Relaxed structures from a DFT study of the reaction N-H* + Sn(iPr)(NMe2)3 → N-Sn(iPr)(NMe2)2* + HNMe2 (first ligand exchange) on β-Si3N4(0001) with 6.0 NH2 and 6.0 NH per nm²

They can include metastable forms, forms that only their symmetry keeps from distorting, and reference structures, such as a clean host or a free molecule. Many lattices were held, and may come from another functional. Learned potentials proposed many of the starting structures, and made any amorphous part.

A slab (9 C, 70 H, 72 N, 45 Si and 1 Sn atoms), relaxed in r2SCAN+rVV10 with the first 60 atoms held:
197
Lattice="13.1581 0 0 -6.5791 11.3953 0 0 0 30" pbc="T T F"
H 10.907 0.976 6
H 6.859 1.361 6
H 1.971 1.461 6
H 4.328 4.775 6
H 0.28 5.159 6
H 8.55 5.26 6
H -2.251 8.573 6
H 6.859 8.958 6
H 1.971 9.058 6
H 4.546 1.866 6.36
H -0.657 2.727 6.36
H 9.268 3.005 6.359
H -2.033 5.664 6.36
H 5.922 6.525 6.36
H 2.69 6.803 6.359
H 4.546 9.463 6.36
H -0.657 10.323 6.36
H -3.89 10.602 6.359
N 8.772 0 7.197
Si 10.487 0.212 7.197
Si 7.731 1.378 7.197
Si 1.52 2.207 7.197
N -0.203 2.392 7.197
N 4.609 2.426 7.197
N 8.752 2.779 7.197
N 2.193 3.798 7.197
Si 3.908 4.011 7.197
Si 1.152 5.177 7.197
Si 8.099 6.006 7.197
N -1.97 6.225 7.197
N 6.376 6.19 7.197
N 2.173 6.577 7.197
N -4.386 7.597 7.197
Si -2.672 7.809 7.197
Si 7.731 8.975 7.197
Si 1.52 9.804 7.197
N -0.203 9.989 7.197
N 4.609 10.023 7.197
N -4.406 10.375 7.197
N 4.386 0 8.649
N 10.985 1.02 8.649
N 1.97 1.372 8.649
N 6.782 1.406 8.649
Si 5.059 1.591 8.649
Si -1.152 2.42 8.649
Si 9.251 3.586 8.649
N -2.193 3.798 8.649
N 4.406 4.818 8.649
N 0.203 5.205 8.649
N 8.549 5.171 8.649
Si -1.52 5.39 8.649
Si 5.427 6.218 8.649
Si 2.672 7.384 8.649
N 4.386 7.597 8.649
N -2.173 8.617 8.649
N 1.97 8.969 8.649
N 6.782 9.003 8.649
Si 5.059 9.188 8.649
Si -1.152 10.017 8.649
Si -3.908 11.183 8.649
N 8.772 0 10.128
Si 10.493 0.2 10.104
Si 7.739 1.39 10.1
Si 1.504 2.207 10.102
N -0.22 2.39 10.096
N 4.616 2.414 10.093
N 8.761 2.792 10.094
N 2.192 3.798 10.13
Si 3.913 3.999 10.101
Si 1.159 5.189 10.102
Si 8.086 6.006 10.102
N -1.962 6.211 10.095
N 6.36 6.19 10.095
N 2.182 6.59 10.094
N -4.386 7.597 10.131
Si -2.664 7.797 10.101
Si 7.738 8.988 10.1
Si 1.506 9.804 10.103
N -0.219 9.989 10.094
N 4.617 10.01 10.096
N -4.399 10.39 10.094
N 4.386 0.002 11.642
N 10.991 0.999 11.561
N 1.948 1.375 11.558
N 6.794 1.423 11.551
Si 5.075 1.588 11.553
Si -1.164 2.405 11.558
Si 9.247 3.6 11.556
N -2.192 3.796 11.647
N 4.412 4.801 11.555
N 0.217 5.218 11.557
N 8.531 5.173 11.556
Si -1.503 5.382 11.555
Si 5.417 6.207 11.556
Si 2.667 7.4 11.555
N 4.386 7.596 11.648
N -2.165 8.599 11.554
N 1.95 8.971 11.557
N 6.794 9.018 11.554
Si 5.073 9.184 11.558
Si -1.163 10.008 11.554
Si -3.911 11.2 11.554
N -0.161 2.418 12.942
N 4.56 2.451 12.936
N 8.756 2.725 12.937
N -2.014 6.246 12.938
N 6.423 6.223 12.938
N 2.181 6.517 12.936
N -0.163 10.025 12.936
N 4.553 10.043 12.943
N -4.393 10.317 12.935
Si 10.47 0.225 13.025
Si 7.724 1.364 13.012
Si 1.534 2.207 13.021
Si 3.895 4.022 13.014
Si 1.146 5.16 13.019
Si 8.117 6.005 13.019
Si -2.677 7.819 13.014
Si 7.735 8.956 13.006
Si 1.532 9.806 13.021
N 8.767 0 13.169
N 2.192 3.796 13.183
N -4.381 7.593 13.176
H 4.144 1.816 13.619
H 9.515 2.667 13.619
H -0.502 3.096 13.625
H -2.438 5.614 13.619
H 2.942 6.466 13.615
H 6.086 6.902 13.623
H 4.118 9.413 13.62
H -3.631 10.264 13.612
H -0.496 10.712 13.615
N 10.899 1.118 14.441
N 6.726 1.297 14.42
N 2.097 1.371 14.426
N 4.343 4.927 14.42
N 0.148 5.098 14.43
N 8.675 5.175 14.428
N -2.233 8.72 14.422
N 6.725 8.91 14.411
N 2.064 8.968 14.434
H 1.792 0.414 14.546
H 5.33 5.127 14.53
H 1.749 8.004 14.476
H -1.248 8.931 14.529
H 6.055 9.67 14.456
H 11.881 1.327 14.566
H 6.068 2.053 14.557
H 8.38 4.215 14.552
H -0.526 5.84 14.561
H 10.492 0.751 15.295
H 7.246 1.1 15.265
H 2.016 1.898 15.287
H 3.942 4.569 15.277
H 0.642 4.882 15.286
H 8.595 5.704 15.286
H -2.629 8.362 15.282
H 7.257 8.844 15.271
H 1.814 9.455 15.299
H 3.442 7.43 16.103
H 5.414 10.082 16.347
H 5.452 6.117 16.834
H 5.778 7.845 16.767
H -0.712 9.291 16.777
H 12.425 0.315 16.875
H 6.6 0.101 16.952
H 0.376 7.93 17.074
C 3.695 7.319 17.164
C 5.483 10.731 17.222
H 3.207 5.219 17.307
C 5.197 7.083 17.289
C 0.093 8.926 17.431
N 1.223 9.834 17.363
H 8.263 0.481 17.464
H 1.822 6.271 17.632
C 0.835 11.207 17.633
C 2.902 6.166 17.773
N 4.18 10.869 17.842
H 6.259 10.321 17.896
Sn 3.029 9.177 18.083
H 5.529 7.046 18.332
H -0.335 8.814 18.443
H 11.13 1.362 18.681
H 0.462 11.377 18.659
H 3.08 6.073 18.848
C 10.806 0.358 18.994
H 9.815 0.458 19.448
H 11.502 0.02 19.782
N 2.705 8.772 20.069
H 0.937 9.889 20.217
H 4.503 7.701 20.272
C 1.764 9.549 20.844
C 3.81 8.298 20.874
H 4.391 9.112 21.344
H 2.216 10.438 21.322
H 3.447 7.652 21.689
H 1.335 8.936 21.652

A slab (9 C, 70 H, 72 N, 45 Si and 1 Sn atoms), relaxed in r2SCAN+rVV10 with the first 60 atoms held:
197
Lattice="13.1581 0 0 -6.5791 11.3953 0 0 0 30" pbc="T T F"
H 10.907 0.976 6
H 6.859 1.361 6
H 1.971 1.461 6
H 4.328 4.775 6
H 0.28 5.159 6
H 8.55 5.26 6
H -2.251 8.573 6
H 6.859 8.958 6
H 1.971 9.058 6
H 4.546 1.866 6.36
H -0.657 2.727 6.36
H 9.268 3.005 6.359
H -2.033 5.664 6.36
H 5.922 6.525 6.36
H 2.69 6.803 6.359
H 4.546 9.463 6.36
H -0.657 10.323 6.36
H -3.89 10.602 6.359
N 8.772 0 7.197
Si 10.487 0.212 7.197
Si 7.731 1.378 7.197
Si 1.52 2.207 7.197
N -0.203 2.392 7.197
N 4.609 2.426 7.197
N 8.752 2.779 7.197
N 2.193 3.798 7.197
Si 3.908 4.011 7.197
Si 1.152 5.177 7.197
Si 8.099 6.006 7.197
N -1.97 6.225 7.197
N 6.376 6.19 7.197
N 2.173 6.577 7.197
N -4.386 7.597 7.197
Si -2.672 7.809 7.197
Si 7.731 8.975 7.197
Si 1.52 9.804 7.197
N -0.203 9.989 7.197
N 4.609 10.023 7.197
N -4.406 10.375 7.197
N 4.386 0 8.649
N 10.985 1.02 8.649
N 1.97 1.372 8.649
N 6.782 1.406 8.649
Si 5.059 1.591 8.649
Si -1.152 2.42 8.649
Si 9.251 3.586 8.649
N -2.193 3.798 8.649
N 4.406 4.818 8.649
N 0.203 5.205 8.649
N 8.549 5.171 8.649
Si -1.52 5.39 8.649
Si 5.427 6.218 8.649
Si 2.672 7.384 8.649
N 4.386 7.597 8.649
N -2.173 8.617 8.649
N 1.97 8.969 8.649
N 6.782 9.003 8.649
Si 5.059 9.188 8.649
Si -1.152 10.017 8.649
Si -3.908 11.183 8.649
Si 10.491 0.199 10.099
Si 7.74 1.386 10.1
Si 1.506 2.209 10.1
N -0.217 2.394 10.092
N 4.613 2.411 10.092
N 8.761 2.789 10.091
N 2.191 3.801 10.131
Si 3.912 3.997 10.099
Si 1.159 5.194 10.104
Si 8.083 6.006 10.101
N -1.961 6.212 10.095
N 6.358 6.19 10.095
N 2.179 6.596 10.098
N -4.385 7.597 10.131
Si -2.663 7.797 10.098
Si 7.736 8.986 10.099
Si 1.508 9.798 10.122
N -0.218 9.986 10.098
N 4.611 10.007 10.093
N -4.399 10.387 10.092
N 2.192 11.391 10.13
N 10.993 1.003 11.544
Si 5.074 1.58 11.548
Si 9.253 3.601 11.549
N 6.785 9.015 11.548
N 1.953 1.374 11.553
N 6.793 1.424 11.553
Si -1.162 2.406 11.551
N -2.188 3.8 11.639
N 4.413 4.793 11.553
N 0.218 5.228 11.562
N 8.525 5.168 11.553
Si -1.503 5.385 11.556
Si 5.408 6.205 11.553
Si 2.66 7.407 11.564
N 4.38 7.596 11.648
N -2.161 8.595 11.554
N 1.932 8.972 11.597
Si 5.065 9.185 11.558
Si -1.155 10.003 11.562
Si -3.912 11.196 11.551
N -2.192 11.389 11.645
N -0.156 2.424 12.93
N 4.553 2.431 12.931
N 8.776 2.728 12.932
N -2.032 6.242 12.941
N 6.407 6.214 12.939
N 2.203 6.501 12.943
N 4.553 10.052 12.939
N -4.409 10.316 12.926
Si 10.475 0.239 13.014
Si 7.739 1.375 13.005
Si 1.534 2.202 13.016
Si 3.899 4.005 13.007
Si 1.151 5.154 13.021
Si 8.099 5.994 13.014
Si -2.711 7.81 12.993
Si 7.718 8.957 13.002
N -0.164 10.045 12.967
Si 1.547 9.808 13.104
N 8.77 0.011 13.167
N 2.195 3.789 13.182
N 8.75 7.583 13.162
H 4.121 1.8 13.608
H 9.546 2.644 13.602
H -0.503 3.087 13.624
H -2.482 5.606 13.602
H 2.998 6.398 13.576
H 6.076 6.902 13.617
H 4.122 9.431 13.627
H -3.655 10.255 13.612
H -0.477 10.803 13.576
H 1.901 7.97 14.337
H -1.35 9.13 14.341
N 10.894 1.147 14.413
N 2.096 1.365 14.423
N 6.747 1.367 14.43
N 4.355 4.895 14.41
N 0.146 5.101 14.426
N 8.666 5.169 14.421
N -2.289 8.755 14.369
N 6.718 8.911 14.412
H 1.77 0.415 14.547
H 11.879 1.341 14.534
H 6.062 2.114 14.472
H 8.401 4.198 14.527
H 5.335 5.117 14.526
H -0.567 5.814 14.513
N 2.031 8.968 14.526
H 6.064 9.68 14.499
H 10.515 0.635 15.219
H 7.329 1.378 15.263
H 2.004 1.899 15.279
H 3.94 4.567 15.273
H 0.626 4.921 15.298
H 8.552 5.684 15.285
H -2.552 8.374 15.267
H 7.239 8.776 15.271
H -0.004 8.644 15.536
H 2.926 6.657 15.728
H -0.233 10.875 15.773
H 5.175 7.542 15.919
N -0.01 8.921 16.518
H 5.282 9.765 16.498
H -1.711 10.204 16.472
C -0.624 10.262 16.588
H 12.028 0.113 16.741
C 3.207 7.03 16.718
Sn 2.315 9.037 16.672
N 3.462 10.802 16.696
H 5.113 6.005 16.784
H -0.528 6.914 16.836
C 4.732 7.036 16.781
C 4.866 10.62 17.037
H 8.405 0.608 17.271
H 9.974 1.429 17.263
C -0.686 7.884 17.314
H -1.765 8.074 17.373
C 9.47 0.477 17.498
H -0.39 10.743 17.535
H 3.011 5.092 17.651
H 1.516 6.04 17.7
H 5.114 7.511 17.691
C 2.605 6.108 17.771
H 5.046 10.464 18.114
H -0.264 7.848 18.317
H 9.559 0.318 18.584
H 2.837 6.432 18.788
N 1.868 9.091 18.791
H 3.882 8.498 18.997
H -0.11 9.75 19.158
C 3.093 9.006 19.558
C 0.898 9.825 19.567
H 1.127 10.902 19.691
H 3.497 9.99 19.867
H 2.936 8.432 20.488
H 0.844 9.407 20.588

A slab (9 C, 70 H, 72 N, 45 Si and 1 Sn atoms), relaxed in r2SCAN+rVV10 with the first 60 atoms held:
197
Lattice="13.1581 0 0 -6.5791 11.3953 0 0 0 30" pbc="T T F"
H 10.907 0.976 6
H 6.859 1.361 6
H 1.971 1.461 6
H 4.328 4.775 6
H 0.28 5.159 6
H 8.55 5.26 6
H -2.251 8.573 6
H 6.859 8.958 6
H 1.971 9.058 6
H 4.546 1.866 6.36
H -0.657 2.727 6.36
H 9.269 3.005 6.359
H -2.033 5.664 6.36
H 5.922 6.525 6.36
H 2.689 6.803 6.359
H 4.546 9.463 6.36
H -0.657 10.323 6.36
H -3.89 10.602 6.359
N 8.772 0 7.197
Si 10.487 0.212 7.197
Si 7.731 1.379 7.197
Si 1.52 2.207 7.197
N -0.203 2.392 7.197
N 4.609 2.426 7.197
N 8.752 2.779 7.197
N 2.193 3.798 7.197
Si 3.908 4.011 7.197
Si 1.152 5.177 7.197
Si 8.099 6.006 7.197
N -1.97 6.225 7.197
N 6.376 6.191 7.197
N 2.173 6.577 7.197
N -4.386 7.597 7.197
Si -2.672 7.809 7.197
Si 7.731 8.975 7.197
Si 1.52 9.804 7.197
N -0.203 9.989 7.197
N 4.609 10.023 7.197
N -4.406 10.375 7.197
N 4.386 0 8.649
N 10.985 1.02 8.649
N 1.97 1.372 8.649
N 6.783 1.406 8.649
Si 5.059 1.591 8.649
Si -1.152 2.42 8.649
Si 9.251 3.586 8.649
N -2.193 3.799 8.649
N 4.406 4.818 8.649
N 0.203 5.205 8.649
N 8.549 5.171 8.649
Si -1.52 5.389 8.649
Si 5.427 6.218 8.649
Si 2.672 7.384 8.649
N 4.386 7.597 8.649
N -2.173 8.617 8.649
N 1.97 8.969 8.649
N 6.782 9.003 8.649
Si 5.059 9.188 8.649
Si -1.152 10.017 8.649
Si -3.908 11.183 8.649
N 8.772 0 10.13
Si 10.493 0.2 10.102
Si 7.739 1.39 10.102
Si 1.505 2.207 10.101
N -0.219 2.391 10.094
N 4.618 2.413 10.094
N 8.76 2.792 10.093
N 2.193 3.798 10.132
Si 3.914 3.998 10.101
Si 1.159 5.189 10.101
Si 8.085 6.006 10.101
N -1.963 6.211 10.094
N 6.36 6.191 10.094
N 2.181 6.59 10.093
N -4.386 7.597 10.133
Si -2.664 7.797 10.101
Si 7.738 8.987 10.101
Si 1.506 9.805 10.102
N -0.219 9.989 10.093
N 4.618 10.009 10.093
N -4.398 10.389 10.094
N 4.388 0.001 11.647
N 10.993 0.998 11.556
N 1.952 1.374 11.555
N 6.798 1.423 11.556
Si 5.079 1.588 11.555
Si -1.165 2.404 11.555
Si 9.245 3.598 11.556
N 10.964 3.795 11.648
N 4.412 4.803 11.555
N 0.213 5.217 11.555
N 8.53 5.173 11.556
Si -1.506 5.382 11.554
Si 5.415 6.209 11.554
Si 2.666 7.403 11.554
N 4.385 7.599 11.647
N -2.166 8.599 11.556
N 1.948 8.973 11.555
N 6.795 9.019 11.556
Si 5.074 9.186 11.556
Si -1.16 10.006 11.556
Si -3.909 11.198 11.555
N -0.152 2.427 12.932
N 4.552 2.453 12.931
N 8.756 2.723 12.94
N -2.021 6.245 12.937
N 6.42 6.224 12.938
N 2.179 6.513 12.93
N -0.158 10.019 12.939
N 4.559 10.047 12.939
N -4.398 10.32 12.938
Si 10.476 0.228 13.026
Si 7.722 1.361 13.026
Si 1.539 2.21 13.015
Si 3.895 4.027 13.015
Si 1.144 5.159 13.015
Si 8.114 6.008 13.016
Si -2.681 7.82 13.015
Si 7.727 8.96 13.015
Si 1.538 9.805 13.025
N 8.772 -0.001 13.187
N 2.193 3.799 13.187
N -4.386 7.596 13.183
H 4.135 1.819 13.613
H 9.527 2.659 13.607
H -0.493 3.106 13.614
H -2.447 5.612 13.616
H 2.937 6.47 13.612
H 6.085 6.91 13.616
H 4.117 9.41 13.605
H -3.635 10.267 13.616
H -0.487 10.72 13.606
N 10.936 1.136 14.408
N 6.705 1.306 14.407
N 2.097 1.373 14.426
N 4.343 4.926 14.427
N 0.142 5.098 14.427
N 8.67 5.167 14.423
N -2.23 8.72 14.423
N 2.093 8.949 14.404
N 6.72 8.9 14.422
H 1.784 0.417 14.541
H 11.916 1.359 14.519
H 6.022 2.042 14.519
H 8.362 4.208 14.522
H 5.327 5.131 14.542
H -0.529 5.847 14.541
H 1.799 7.988 14.512
H -1.244 8.933 14.518
H 6.043 9.646 14.517
H 7.092 0.988 15.293
H 10.472 0.952 15.294
H 1.992 1.902 15.283
H 3.935 4.571 15.283
H 0.653 4.924 15.283
H 8.557 5.685 15.286
H -2.618 8.361 15.286
H 7.224 8.742 15.286
H 2.182 9.437 15.292
H 4.364 8.72 16.1
H -1.162 10.819 16.127
H 9.987 3.173 16.162
H 8.378 2.497 16.432
H 0.232 9.764 16.375
H 4.587 10.451 16.37
C 4.273 9.519 16.849
C 9.346 2.681 16.907
C -0.41 10.502 16.863
H 5.369 1.627 17.131
H 11.931 2.092 17.113
H 2.439 7.581 17.089
N 6.949 0.259 17.287
N 9.955 1.427 17.322
N 2.892 9.619 17.293
H 9.201 3.392 17.742
H 4.977 9.288 17.669
H -0.948 10.009 17.694
C 6.106 1.285 17.873
C 11.282 1.63 17.872
C 2.415 8.37 17.856
Sn 2.209 11.353 18.127
H 11.738 0.676 18.157
H 6.699 2.156 18.172
H 1.379 8.463 18.198
H 3.023 8.012 18.706
H 5.539 0.938 18.756
H 11.296 2.293 18.756
C 2.246 11.298 20.318
H 3.771 9.728 20.379
H 4.413 11.368 20.519
H 7.584 1.681 20.609
H 9.32 2.008 20.563
H 1.431 10.621 20.603
C 3.575 10.72 20.795
C 8.564 1.289 20.896
H 3.587 10.63 21.889
H 8.602 1.265 21.993

A slab (9 C, 70 H, 72 N, 45 Si and 1 Sn atoms), relaxed in r2SCAN+rVV10 with the first 60 atoms held:
197
Lattice="13.1581 0 0 -6.5791 11.3953 0 0 0 30" pbc="T T F"
H 10.907 0.976 6
H 6.859 1.361 6
H 1.971 1.461 6
H 4.328 4.775 6
H 0.28 5.159 6
H 8.55 5.26 6
H -2.251 8.573 6
H 6.859 8.958 6
H 1.971 9.058 6
H 4.546 1.866 6.36
H -0.657 2.727 6.36
H 9.269 3.005 6.359
H -2.033 5.664 6.36
H 5.922 6.525 6.36
H 2.689 6.803 6.359
H 4.546 9.463 6.36
H -0.657 10.323 6.36
H -3.89 10.602 6.359
N 8.772 0 7.197
Si 10.487 0.212 7.197
Si 7.731 1.379 7.197
Si 1.52 2.207 7.197
N -0.203 2.392 7.197
N 4.609 2.426 7.197
N 8.752 2.779 7.197
N 2.193 3.798 7.197
Si 3.908 4.011 7.197
Si 1.152 5.177 7.197
Si 8.099 6.006 7.197
N -1.97 6.225 7.197
N 6.376 6.191 7.197
N 2.173 6.577 7.197
N -4.386 7.597 7.197
Si -2.672 7.809 7.197
Si 7.731 8.975 7.197
Si 1.52 9.804 7.197
N -0.203 9.989 7.197
N 4.609 10.023 7.197
N -4.406 10.375 7.197
N 4.386 0 8.649
N 10.985 1.02 8.649
N 1.97 1.372 8.649
N 6.783 1.406 8.649
Si 5.059 1.591 8.649
Si -1.152 2.42 8.649
Si 9.251 3.586 8.649
N -2.193 3.799 8.649
N 4.406 4.818 8.649
N 0.203 5.205 8.649
N 8.549 5.171 8.649
Si -1.52 5.389 8.649
Si 5.427 6.218 8.649
Si 2.672 7.384 8.649
N 4.386 7.597 8.649
N -2.173 8.617 8.649
N 1.97 8.969 8.649
N 6.782 9.003 8.649
Si 5.059 9.188 8.649
Si -1.152 10.017 8.649
Si -3.908 11.183 8.649
N 8.772 0 10.129
Si 10.494 0.2 10.103
Si 7.739 1.39 10.101
Si 1.505 2.208 10.101
N -0.219 2.391 10.094
N 4.618 2.414 10.093
N 8.76 2.792 10.094
N 2.193 3.798 10.132
Si 3.914 3.998 10.101
Si 1.159 5.189 10.101
Si 8.085 6.006 10.101
N -1.963 6.211 10.094
N 6.36 6.191 10.094
N 2.181 6.59 10.094
N -4.386 7.597 10.132
Si -2.665 7.797 10.101
Si 7.738 8.988 10.101
Si 1.506 9.805 10.101
N -0.219 9.989 10.093
N 4.618 10.01 10.094
N -4.398 10.389 10.095
N 4.388 0.001 11.647
N 10.992 0.998 11.557
N 1.953 1.375 11.555
N 6.797 1.423 11.554
Si 5.079 1.588 11.554
Si -1.164 2.404 11.556
Si 9.244 3.598 11.557
N 10.964 3.795 11.649
N 4.411 4.803 11.555
N 0.213 5.217 11.555
N 8.53 5.173 11.556
Si -1.507 5.381 11.554
Si 5.414 6.21 11.554
Si 2.666 7.403 11.554
N 4.385 7.599 11.648
N -2.166 8.599 11.556
N 1.949 8.973 11.554
N 6.795 9.02 11.557
Si 5.073 9.187 11.557
Si -1.161 10.006 11.555
Si -3.909 11.199 11.555
N -0.152 2.425 12.934
N 4.552 2.454 12.93
N 8.753 2.724 12.94
N -2.022 6.245 12.937
N 6.419 6.224 12.937
N 2.178 6.516 12.931
N -0.158 10.018 12.938
N 4.56 10.048 12.941
N -4.398 10.321 12.938
Si 10.476 0.229 13.028
Si 7.721 1.36 13.023
Si 1.54 2.21 13.015
Si 3.895 4.028 13.015
Si 1.143 5.16 13.015
Si 8.113 6.01 13.015
Si -2.683 7.82 13.014
Si 7.726 8.962 13.017
Si 1.538 9.805 13.023
N 8.771 0 13.185
N 2.192 3.799 13.186
N -4.387 7.597 13.183
H 4.132 1.819 13.61
H 9.524 2.66 13.608
H -0.493 3.103 13.616
H -2.448 5.612 13.615
H 2.935 6.473 13.614
H 6.084 6.91 13.616
H 4.121 9.411 13.609
H -3.635 10.268 13.615
H -0.487 10.721 13.603
N 10.93 1.136 14.414
N 6.7 1.3 14.4
N 2.102 1.374 14.424
N 4.342 4.926 14.426
N 0.142 5.098 14.427
N 8.668 5.169 14.422
N -2.229 8.719 14.421
N 6.72 8.901 14.424
N 2.093 8.955 14.407
H 1.789 0.418 14.541
H 11.908 1.358 14.535
H 6.016 2.035 14.514
H 8.36 4.21 14.52
H 5.326 5.132 14.543
H -0.529 5.847 14.542
H 1.792 7.997 14.518
H -1.244 8.931 14.514
H 6.045 9.65 14.525
H 7.076 0.967 15.284
H 10.455 0.956 15.295
H 2.002 1.903 15.281
H 3.933 4.574 15.282
H 0.653 4.924 15.283
H 8.556 5.686 15.286
H -2.616 8.361 15.285
H 7.226 8.738 15.286
H 2.153 9.455 15.29
H -1.209 10.822 16.047
H 9.896 3.187 16.129
H 4.317 8.826 16.149
H 8.287 2.484 16.325
H 0.157 9.758 16.394
H 4.528 10.544 16.502
C 9.224 2.697 16.848
C -0.51 10.505 16.834
H 5.328 1.676 16.935
C 4.194 9.594 16.927
H 2.346 7.653 16.971
N 6.828 0.257 17.301
N 9.835 1.465 17.324
H 11.805 2.181 17.255
N 2.794 9.672 17.315
H -1.106 10.024 17.63
H 9.021 3.423 17.657
C 5.96 1.322 17.766
C 2.302 8.392 17.786
H 4.861 9.325 17.766
C 11.107 1.723 17.973
H 6.542 2.177 18.124
H 1.258 8.464 18.109
Sn 8.665 0.004 18.151
H 11.564 0.793 18.327
H 5.28 1.01 18.578
H 2.888 7.981 18.626
H 11.029 2.413 18.833
C 8.701 0.041 20.348
H 7.652 1.957 20.516
H 6.605 0.543 20.645
H 9.677 0.483 20.588
H 2.877 9.398 20.574
H 1.118 9.525 20.65
C 7.595 0.934 20.897
C 2.054 10.027 20.921
H 7.654 0.987 21.993
H 2.096 10.055 22.018

A slab (9 C, 70 H, 72 N, 45 Si and 1 Sn atoms), relaxed in r2SCAN+rVV10 with the first 60 atoms held:
197
Lattice="13.1581 0 0 -6.5791 11.3953 0 0 0 30" pbc="T T F"
H 10.907 0.976 6
H 6.859 1.361 6
H 1.971 1.461 6
H 4.328 4.775 6
H 0.28 5.159 6
H 8.55 5.26 6
H -2.251 8.573 6
H 6.859 8.958 6
H 1.971 9.058 6
H 4.546 1.866 6.36
H -0.657 2.727 6.36
H 9.269 3.005 6.359
H -2.033 5.664 6.36
H 5.922 6.525 6.36
H 2.689 6.803 6.359
H 4.546 9.463 6.36
H -0.657 10.323 6.36
H -3.89 10.602 6.359
N 8.772 0 7.197
Si 10.487 0.212 7.197
Si 7.731 1.379 7.197
Si 1.52 2.207 7.197
N -0.203 2.392 7.197
N 4.609 2.426 7.197
N 8.752 2.779 7.197
N 2.193 3.798 7.197
Si 3.908 4.011 7.197
Si 1.152 5.177 7.197
Si 8.099 6.006 7.197
N -1.97 6.225 7.197
N 6.376 6.191 7.197
N 2.173 6.577 7.197
N -4.386 7.597 7.197
Si -2.672 7.809 7.197
Si 7.731 8.975 7.197
Si 1.52 9.804 7.197
N -0.203 9.989 7.197
N 4.609 10.023 7.197
N -4.406 10.375 7.197
N 4.386 0 8.649
N 10.985 1.02 8.649
N 1.97 1.372 8.649
N 6.783 1.406 8.649
Si 5.059 1.591 8.649
Si -1.152 2.42 8.649
Si 9.251 3.586 8.649
N -2.193 3.799 8.649
N 4.406 4.818 8.649
N 0.203 5.205 8.649
N 8.549 5.171 8.649
Si -1.52 5.389 8.649
Si 5.427 6.218 8.649
Si 2.672 7.384 8.649
N 4.386 7.597 8.649
N -2.173 8.617 8.649
N 1.97 8.969 8.649
N 6.782 9.003 8.649
Si 5.059 9.188 8.649
Si -1.152 10.017 8.649
Si -3.908 11.183 8.649
N 8.772 0 10.13
Si 10.493 0.2 10.102
Si 7.738 1.389 10.102
Si 1.505 2.207 10.101
N -0.219 2.392 10.093
N 4.616 2.413 10.093
N 8.759 2.791 10.094
N 2.193 3.798 10.132
Si 3.914 3.999 10.101
Si 1.159 5.189 10.101
Si 8.085 6.005 10.101
N -1.962 6.212 10.094
N 6.36 6.19 10.094
N 2.182 6.589 10.093
N -4.386 7.597 10.131
Si -2.664 7.798 10.101
Si 7.738 8.987 10.101
Si 1.507 9.804 10.102
N -0.218 9.989 10.094
N 4.618 10.01 10.094
N -4.398 10.389 10.094
N 10.993 1.002 11.555
N 1.95 1.374 11.556
N 6.794 1.421 11.555
Si 5.075 1.586 11.553
Si -1.164 2.408 11.554
Si 9.244 3.597 11.557
N 10.963 3.798 11.648
N 4.413 4.8 11.556
N 0.214 5.219 11.556
N 8.53 5.171 11.555
Si -1.507 5.385 11.555
Si 5.417 6.208 11.556
Si 2.669 7.401 11.552
N 4.388 7.598 11.648
N -2.165 8.6 11.555
N 1.952 8.971 11.554
N 6.793 9.019 11.555
Si 5.073 9.188 11.558
Si -1.158 10.006 11.558
Si -3.911 11.197 11.556
N -2.192 11.394 11.648
N -0.155 2.432 12.933
N 4.548 2.447 12.932
N 8.755 2.721 12.942
N -2.018 6.249 12.939
N 6.422 6.219 12.939
N 2.185 6.513 12.931
N -0.155 10.019 12.943
N 4.559 10.05 12.944
N -4.403 10.321 12.94
Si 10.475 0.232 13.023
Si 7.719 1.358 13.022
Si 1.536 2.211 13.016
Si 3.896 4.024 13.015
Si 1.145 5.161 13.015
Si 8.117 6.009 13.013
Si -2.683 7.822 13.012
Si 7.725 8.958 13.013
Si 1.544 9.804 13.022
N 8.772 0 13.177
N 2.192 3.798 13.187
N -4.386 7.596 13.176
H 4.117 1.813 13.606
H 9.532 2.639 13.604
H -0.49 3.122 13.607
H -2.453 5.617 13.613
H 2.949 6.458 13.606
H 6.092 6.911 13.614
H 4.099 9.418 13.604
H -3.638 10.26 13.614
H -0.472 10.731 13.605
N 10.916 1.158 14.409
N 6.698 1.284 14.409
N 2.091 1.373 14.425
N 4.344 4.922 14.425
N 0.143 5.1 14.425
N 8.69 5.171 14.412
N -2.244 8.736 14.411
N 6.713 8.878 14.412
N 2.123 8.956 14.405
H 1.788 0.414 14.538
H 11.897 1.393 14.485
H 6.002 2.016 14.478
H 8.423 4.199 14.491
H 5.326 5.137 14.54
H -0.536 5.842 14.538
H 1.839 7.988 14.476
H -1.267 8.991 14.487
H 6.005 9.596 14.493
H 10.547 0.825 15.299
H 7.173 1.144 15.3
H 1.999 1.9 15.284
H 3.933 4.578 15.284
H 0.646 4.918 15.283
H 8.567 5.669 15.285
H -2.611 8.38 15.284
H 7.205 8.732 15.284
H 2.02 9.438 15.297
H 7.675 3.309 16.299
H -0.123 8.844 16.258
H 5.581 10.7 16.278
H -0.224 10.601 16.409
H 9.262 2.547 16.459
H 4.131 9.709 16.459
C 0.041 9.685 16.945
C 8.329 2.758 16.99
C 4.786 10.413 16.98
H 12.253 1.526 17.186
H 5.703 2.235 17.209
H 1.709 7.63 17.193
N 1.439 9.703 17.342
N 10.633 0.208 17.377
N 7.67 1.525 17.383
H 8.546 3.432 17.839
H -0.658 9.553 17.791
H 5.271 9.89 17.825
C 11.512 1.217 17.939
C 1.84 8.437 17.929
C 6.361 1.771 17.96
Sn 8.771 0.007 18.189
H 10.948 2.111 18.225
H 2.899 8.453 18.207
H 5.886 0.835 18.27
H 12.074 0.869 18.825
H 6.385 2.446 18.834
H 1.254 8.16 18.825
C 8.787 -0.001 20.381
H 8.304 2.129 20.539
H 4.25 10.659 20.54
H 10.03 1.768 20.636
H 3.036 9.377 20.574
H 1.206 11.063 20.676
C 9.035 1.407 20.913
C 3.246 10.402 20.892
H 8.982 1.419 22.01
H 3.279 10.407 21.99
